Computed values

Q: What does r²SCAN-D4 on a saddle from the learned potential OrbMol-v2 give for the metathesis reaction Ga(C2H5)3 + Ga(CH3)3 → Ga(C2H5)2(CH3) + Ga(C2H5)(CH3)2 in the gas phase (remark: not checked against measurements; DFT didn't confirm this saddle)?
A: The E_el(TS) − ΣE_el(isolated reactants) for the singlet path is -53.0 kJ/mol.

Q: What does PBE0-D3(BJ) on a saddle from the learned potential OrbMol-v2 give for the gas-phase silylation reaction CrO2Cl2 + SiHCl3 → CrO2(SiCl3)Cl + HCl (remark: not checked against measurements; DFT didn't confirm this saddle)?
A: The E_el(TS) − ΣE_el(isolated reactants) for the singlet path is 140.3 kJ/mol.

Q: What does ωB97M-V on a saddle from the learned potential OrbMol-v2 give for the gas-phase oxygen transfer Cu(hfac) + N2O → CuO(hfac) + N2 (hfac: hexafluoroacetylacetonate) (remark: not checked against measurements; DFT didn't confirm this saddle; a far lower saddle may exist)?
A: The transition-state electronic energy relative to the separated reactants, triplet path, step 1 of 2 is 166.5 kJ/mol.

Task: estimate the ωB97M-V on a saddle from the learned potential OrbMol-v2 result for the gas-phase ligand exchange Ir(cod)Cp + AlCl3 → Ir(cod)Cl + AlCpCl2 (cod: 1,5-cyclooctadiene) (remark: not checked against measurements; DFT didn't confirm this saddle).
Answer: zero-point-exclusive TS energy relative to the reactants at infinite separation (S = 0 path, elementary step 1 of 2) 11.6 kJ/mol

Task: estimate the PW6B95-D3(BJ) on a saddle from the learned potential OrbMol-v2 result for the gas-phase oxidative addition IrCl3 + Si2H6 → Ir(SiH3)2Cl3 (remark: not checked against measurements; DFT didn't confirm this saddle; strong spin-orbit coupling is left out).
Answer: E_el(TS) − ΣE_el(isolated reactants) for the singlet path -102.6 kJ/mol

Task: estimate the r²SCAN-D4 on a saddle from the learned potential OrbMol-v2 result for the gas-phase ligand exchange Mo(CH2CHCH2)4 + AlCl3 → Mo(CH2CHCH2)3Cl + Al(CH2CHCH2)Cl2 (remark: not checked against measurements; DFT didn't confirm this saddle).
Answer: zero-point-exclusive TS energy relative to the reactants at infinite separation (S = 0 path, elementary step 1 of 2) -25.2 kJ/mol

Q: What does r²SCAN-D4 on a saddle from the learned potential OrbMol-v2 give for the gas-phase reaction between ScBr3 and SiF2 yielding the insertion product Sc(SiBrF2)Br2 (remark: not checked against measurements; DFT didn't confirm this saddle)?
A: The zero-point-exclusive TS energy relative to the reactants at infinite separation (S = 0 path, elementary step 2 of 2) is -90.6 kJ/mol.

Task: estimate the PBE0-D3(BJ) on a saddle from the learned potential OrbMol-v2 result for the oxidative addition reaction Ni(PF3)3 + CH4 → NiH(CH3)(PF3)3 in the gas phase (remark: not checked against measurements; DFT didn't confirm this saddle).
Answer: E_el(TS) − ΣE_el(isolated reactants) for the singlet path 112.8 kJ/mol

Q: What does r²SCAN-D4 on a saddle from the learned potential OrbMol-v2 give for the gas-phase ligand exchange Ru(acac)2(CO)2 + AlH3 → RuH(acac)(CO)2 + AlH2(acac) (acac: acetylacetonate) (remark: not checked against measurements; DFT didn't confirm this saddle)?
A: The zero-point-exclusive TS energy relative to the reactants at infinite separation (S = 0 path, elementary step 2 of 2) is -174.3 kJ/mol.

Q: What does r²SCAN-D4 on a saddle from the learned potential OrbMol-v2 give for the exchange reaction IrF6(g) + Al(N(CH3)2)3(g) → Ir(N(CH3)2)F5(g) + Al(N(CH3)2)2F(g) (remark: not checked against measurements; DFT didn't confirm this saddle; strong spin-orbit coupling is left out)?
A: The transition-state electronic energy relative to the separated reactants (quartet path, step 1 of 2) is -244.2 kJ/mol and the transition-state electronic energy relative to the separated reactants (quartet path, step 2 of 2) is -237.4 kJ/mol.

Q: What does PW6B95-D3(BJ) on a saddle from the learned potential OrbMol-v2 give for the gas-phase oxidative addition Ru(cod)(CO)2 + HCl → RuH(cod)Cl(CO)2 (cod: 1,5-cyclooctadiene) (remark: not checked against measurements; DFT didn't confirm this saddle)?
A: The zero-point-exclusive TS energy relative to the reactants at infinite separation (S = 0 path, elementary step 2 of 2) is -20.1 kJ/mol.

Q: What does ωB97M-V on a saddle from the learned potential OrbMol-v2 give for the reaction of Co(tmeda)Cl2 with Cl in the gas phase to form Co(CH3N(CH3)CH2CHN(CH3)CH3)Cl2 + HCl (tmeda: tetramethylethylenediamine) (remark: not checked against measurements; DFT didn't confirm this saddle)?
A: The E(TS) − E(separated reactants), triplet path is 14.9 kJ/mol.

Task: estimate the r²SCAN-D4 on a saddle from the learned potential OrbMol-v2 result for the gas-phase ligand exchange Ti(N(CH3)2)2Cl2 + Zn(C2H5)2 → Ti(N(CH3)2)2(C2H5)Cl + Zn(C2H5)Cl (remark: not checked against measurements; DFT didn't confirm this saddle).
Answer: E_el(TS) − ΣE_el(isolated reactants) for the singlet path -14.0 kJ/mol

Q: What does r²SCAN-D4 on a saddle from the learned potential OrbMol-v2 give for the metathesis reaction RhF6 + Al(C2H5)3 → Rh(C2H5)F5 + Al(C2H5)2F in the gas phase (remark: not checked against measurements; DFT didn't confirm this saddle)?
A: The transition-state electronic energy relative to the separated reactants (quartet path) is -206.8 kJ/mol.

Q: What does PW6B95-D3(BJ) on a saddle from the learned potential OrbMol-v2 give for the gas-phase oxidative addition Ru(CH3)Cp(CO) + CH4 → RuH(CH3)2Cp(CO) (remark: not checked against measurements; DFT didn't confirm this saddle)?
A: The zero-point-exclusive TS energy relative to the reactants at infinite separation (S = 0 path, elementary step 1 of 2) is -12.3 kJ/mol.

Task: estimate the PBE0-D3(BJ) on a saddle from the learned potential OrbMol-v2 result for the gas-phase reaction MoO2Br2 + Si(NH2)3 → MoOBr2 + Si(O)(NH2)3 (second reactant: a molecular model of a K centre, which is a threefold Si with an unpaired electron; surface modeled: silicon nitride) (remark: not checked against measurements; DFT didn't confirm this saddle).
Answer: transition-state electronic energy relative to the separated reactants (doublet path, step 2 of 2) 73.4 kJ/mol

Task: estimate the PBE0-D3(BJ) on a saddle from the learned potential OrbMol-v2 result for the gas-phase reaction between B(CH3)3 and SiF2 yielding the insertion product CH3B(CH3)SiF2CH3 (remark: not checked against measurements; DFT didn't confirm this saddle).
Answer: E_el(TS) − ΣE_el(isolated reactants) for the singlet path -25.5 kJ/mol

Q: What does PW6B95-D3(BJ) on a saddle from the learned potential OrbMol-v2 give for the gas-phase reaction between RuCl4 and SiH2 yielding the insertion product Ru(SiH2Cl)Cl3 (remark: not checked against measurements; DFT didn't confirm this saddle; a ground state's spin is unsure)?
A: The zero-point-exclusive TS energy relative to the reactants at infinite separation (S = 0 path, elementary step 1 of 2) is -42.9 kJ/mol and the zero-point-exclusive TS energy relative to the reactants at infinite separation (S = 0 path, elementary step 2 of 2) is -318.3 kJ/mol.